First-principles data

Crystal & Space group & Case & experiment & Method & Remark & Result \\
\hline
Cd$_6$ZnS$_7$ & Cm & - & - & DFT-PBE & - & harmonic mean of the directional hole effective masses 0.312 m0 \\
ScGaIn$_2$O$_6$ & R3 & +1.8% shear strain between [11-20] and [0001] & - & DFT-PBEsol & doubtful & harmonic mean of the directional hole effective masses 1.984 m0 \\
ordered Mg$_{0.5}$Cd$_{0.25}$Hg$_{0.25}$Te & Cm & - & - & DFT-PBE & - & harmonic mean of the directional hole effective masses 0.248 m0 \\
HfPtS$_4$ & P2/m & +1.5% biaxial strain in the (100) plane & - & r2SCAN+D3(BJ) & - & harmonic mean of the directional hole effective masses 0.766 m0; energy difference ΔE with respect to the unstrained lattice 4.331 meV per atom; average in-plane stress (σ$_{xx}$ + σ$_{yy}$)/2 (tensile > 0) 2.305 GPa \\
ordered Hf$_{0.5}$Ti$_{0.5}$O$_2$ & P-4m2 & on the lattice of HfSnO4 & - & revPBE & - & harmonic mean of the directional hole effective masses 1.591 m0 \\
CrFeCl$_3$Br$_3$ & R3 & - & - & rev-vdW-DF2 & doubtful & harmonic mean of the directional hole effective masses 3.027 m0 \\
β-zinc pyrovanadate & - & at 3 GPa & - & DFT-PBE & doubtful & harmonic mean of the directional hole effective masses 2.252 m0 \\
In2AlGaO6 & Cm & +1.5% biaxial strain in the (001) plane, other dimensions held & - & DFT-PBEsol & doubtful & harmonic mean of the directional hole effective masses 5.774 m0 \\
Li$_8$HfO$_6$ & R-3 & - & - & PBE+U & - & harmonic mean of the directional hole effective masses 1.196 m0 \\
Pb$_3$Zr$_2$TiO$_9$ & Amm2 & -4.5% biaxial strain in the (100) plane, other dimensions held & - & DFT-r2SCAN & doubtful & harmonic mean of the directional hole effective masses 0.599 m0 \\
Ga$_2$Al$_3$NP$_4$ & Cm & -1% biaxial strain in the (100) plane & - & DFT-PBEsol & doubtful & harmonic mean of the directional hole effective masses 0.316 m0 \\
MgSiAs$_2$ (magnesium silicon arsenide) & Pna2$_1$ & - & - & AM05 & - & harmonic mean of the directional hole effective masses 0.303 m0 \\
TiO$_2$ (titanium(IV) oxide) & P6$_3$/mmc & - & TiO2 (anatase, I41/amd): hole mass = 0.8 m_e (298 K) & DFT-r2SCAN & doubtful & harmonic mean of the directional hole effective masses 1.478 m0 \\
LiBGeO4 & I-4 & +1.2% biaxial strain in the (001) plane & - & r2SCAN+D3(BJ) & doubtful & harmonic mean of the directional hole effective masses 4.233 m0 \\
SbF$_3$ (Swarts reagent) & Fm-3m & - & - & DFT-PBE & doubtful & harmonic mean of the directional hole effective masses 0.792 m0 \\
ZnPb$_3$O$_4$ & P4mm & - & - & DFT (LDA) & - & harmonic mean of the directional hole effective masses 2.051 m0 \\
K2Se3 & Cmc21 & -3% biaxial strain in the (010) plane & - & PBE+D3(BJ) & doubtful & harmonic mean of the directional hole effective masses 1.151 m0 \\
CdPTe$_3$ & C2/m & +3.6% biaxial strain in the (001) plane, other dimensions held & - & PBEsol+D3(BJ) & doubtful: the gap is so narrow that the bands may be inverted & harmonic mean of the directional hole effective masses 0.464 m0 \\
Zn$_2$SnO$_4$ (dizinc stannate) & Pbam & +1% biaxial strain in the (001) plane, other dimensions held & - & DFT-PBE & doubtful & harmonic mean of the directional hole effective masses 5.308 m0 \\
HfPtS$_2$Se$_2$ & - & two-dimensional structure & - & SCAN & - & harmonic mean of the directional hole effective masses 0.344 m0 \\
WMoSe4 & P-3m1 & - & - & GFN1-xTB (tight binding) & doubtful: it relaxed to a cell whose proportions differ from the given one's by over 8% & harmonic mean of the directional hole effective masses 0.781 m0 \\
Ti$_3$SnO$_8$ & C2/m & -1.2% biaxial strain in the (001) plane & - & GFN1-xTB (tight binding) & - & harmonic mean of the directional hole effective masses 0.871 m0; energy difference ΔE with respect to the unstrained lattice 1.794 meV per atom; average in-plane stress (σ$_{xx}$ + σ$_{yy}$)/2 (tensile > 0) -2.687 GPa \\
ordered PbZr$_{0.5}$Ti$_{0.5}$O$_3$ & P4/mmm & - & - & DFT (LDA) & - & harmonic mean of the directional hole effective masses 0.419 m0 \\
Ge$_2$N$_2$O & Cmc2$_1$ & -1.5% uniaxial strain along [001], other dimensions held & - & vdW-DF-C09 & - & harmonic mean of the directional hole effective masses 1.642 m0; energy difference ΔE with respect to the unstrained lattice 2.026 meV per atom; σ (uniaxial, tension positive) -3.242 GPa \\